α-cristobalite SiO2(101) with 4.9 single silanols per nm², surface O atom (bonded to H and Si, and to Hf of the adsorbate; level with the adsorbate-free surface's top heavy atom) beside the adsorbed product of the step O-Hf(NEtMe)3* + O3 → O-Hf(NEtMe)2(NMeCHMe-OOOH)* (earlier: Hf(NEtMe)4 binds at O-H and loses NEtMe as HNEtMe), coverage 0.61 per nm² by r2SCAN ΔSCF on r2SCAN+rVV10 geometries (remark: its lab check passed, but had no case like this; the product may have lower forms) => O 1s binding energy (referenced to the vacuum level of the adsorbate-free surface, calibrated to one measured line) 538.90 eV, O 1s binding energy shift relative to the substrate peak 0.93 eV, initial-state O 1s chemical shift referenced to the substrate signal 0.81 eV, relaxation contribution to the O 1s chemical shift with respect to the substrate peak 0.12 eV
amorphous Al2O3 with 7.2 OH per nm², surface O atom (bonded to Al, and to Si of the adsorbate; accepting an H bond from O; 0.4 Å below the adsorbate-free surface's top heavy atom) beside reacted SiMeCl3 (split into CH3Cl2Si (on O) and Cl (with no bond to the surface)), coverage 0.90 per nm² by PBEsol ΔSCF on r2SCAN+rVV10 geometries (remark: its lab check passed, but had no case like this; one small patch, and a learned potential made the glass; the surface is metastable, as it has a lower form; other products may be lower) => O 1s binding energy (referenced to the vacuum level of the adsorbate-free surface, calibrated to one measured line) 536.69 eV, O 1s binding energy shift relative to the substrate peak 0.65 eV
hydroxylated monoclinic HfO<sub>2</sub> (-111) facet with 2.3 terminal OH and 2.3 μ-OH groups per nm², surface O atom (bonded to 2 Hf, and to Hf of the adsorbate; 0.6 Å below the adsorbate-free surface's top heavy atom) beside the adsorbed product of the step O-H* + O-HfCl3* → (O)2HfCl2* + HCl (earlier: HfCl4 binds at O-H and loses Cl as HCl), coverage 0.76 per nm² by PBEsol ΔSCF on r2SCAN+rVV10 geometries (remark: its lab check passed, but had no case like this; the product may have lower forms) => O 1s binding energy (referenced to the vacuum level of the adsorbate-free surface, calibrated to one measured line) 535.86 eV, O 1s binding energy shift relative to the substrate peak 0.52 eV